DFT results

Ga2TeS in R-3m, +0.5% biaxial strain in the (10-10) plane | revTPSS | DOS near E_F (about ±0.2 eV): 0.440 states/eV per atom | average v_F: 8.170 10⁵ m/s
Pb3ZrTi2O9 in P4/mmm, no. 123 | PBE (remark: without LO-TO splitting) | maximum zone-center phonon frequency (no LO-TO splitting): 704 cm⁻¹